Calculated properties

α-cristobalite SiO2(101) at a hydroxyl coverage of 4.9 nm⁻² (one OH per silanol Si), reaction Ge-O-H* + SiH3(NiPr2) → Ge-O-SiH3* + HNiPr2 (next cycle's ligand exchange; following O-H* + GeCl4 → O-GeCl3* + HCl and then O-GeCl3* + H2O → O-GeCl2(OH)* + HCl and then O-GeCl2(OH)* + H2O → O-GeCl(OH)2* + HCl and then O-GeCl(OH)2* + H2O → O-Ge(OH)3* + HCl; the grafted Ge is bonded to one O of the surface), simulation cell of area 1.63 nm² by r2SCAN+rVV10 (remark: the saddle covers only a later part of the step; charges from the smooth valence density) → Bader charge of the reacting Si atom at the transition state 2.70 e, Bader charge of the reacting N atom at the transition state -1.35 e